First-principles data

amorphous SiO2 slab bearing 4.1 OH per square nanometer of surface, band of the O-H stretch of OH bonded to Si (2 modes per cell) at the reacting site before the step O-H* + SiMe3(NEt2) → O-SiMe2(NEt2)* + CH4, 1.5 nm² supercell by PBEsol (remark: one small patch, and a learned potential made the glass) → average interatomic distance in the bonds that stretch 0.970 Å
β-Si3N4(0001) with NH2 and NH coverages of 6.0 and 6.0 nm⁻², band of the antisymmetric N-H stretch of weakly hydrogen-bonded NH2 bonded to Si (one mode per cell) at the reacting site after the step N-H* + Ru(EtCp)(dmpd) → N-Ru(EtCp)* + Hdmpd (dmpd = 2,4-dimethylpentadienyl), 1.5 nm² supercell by rev-vdW-DF2 (remark: the product may have lower forms) → average interatomic distance in the bonds that stretch 1.019 Å
amorphous InGaZnO4 slab bearing 6.9 OH per square nanometer of surface, band of the Ga-O stretch of O bonded to Ga and W (mixed with the W-O stretch of O bonded to Ga and W; one mode per cell) at the reacting site after the step O-WF5* + H2O → O-WF4(OH)* + HF (earlier: WF6 binds at O-H and loses F as HF), 1.2 nm² supercell by r²SCAN+rVV10 (remark: one small patch, and a learned potential made the glass; the product may have lower forms) → average interatomic distance in the bonds that stretch 1.899 Å, Cartesian force constant of the bonded pair projected onto the bond axis 7.2 eV/Å²
Ru(0001)-(2×2)-O (hcp hollow, 1/4 ML), band of the antisymmetric Ru-C stretch of CH bonded to two C and Ru (mixed with the skeletal bend at CH bonded to two C and Ru; the higher in wavenumber of 2 such; one mode per cell) at the reacting site after the step RuCp2 → C10H9Ru* + H* (RuCp2 dissociates at a C-H bond of a ring), 1.0 nm² supercell by PBEsol (remark: the product may have lower forms) → average interatomic distance in the bonds that stretch 2.156 Å
Si0.5Ge0.5(100) with OH at each dimer's Si site and H at its Ge site, arranged on alternate sides of the dimer row, band of the Ge-H stretch of GeH bonded to three Si (one mode per cell) at the reacting site before the step O-H* + MoO2Cl2 → O-MoO2Cl* + HCl, 1.2 nm² supercell by rev-vdW-DF2 (remark: one random arrangement of the alloy) → average interatomic distance in the bonds that stretch 1.558 Å
Si(100)-(2×1), with one H on each dimer atom, band of the Si-H stretch of SiH bonded to three Si (the higher in wavenumber of 2 such; one mode per cell) at the reacting site after the step Si-H* + Hf(NEt2)4 → Si-Hf(NEt2)3* + HNEt2, 1.2 nm² cell by r²SCAN+rVV10 (remark: the product may have lower forms) → average interatomic distance in the bonds that stretch 1.489 Å, Cartesian force constant of the bonded pair projected onto the bond axis 16.2 eV/Å²